DFT results

When Co2MnSn (Fm-3m) is calculated with PBE, the Co spin magnetic moment ms is 0.99 μ_B and the Mn spin magnetic moment ms is 3.16 μ_B. Experimentally, Co2MnSn (Fm-3m) has an ordered moment of 0.75 μB (L2_1, for Co) and an ordered moment of 3.6 μB (L2_1, for Mn).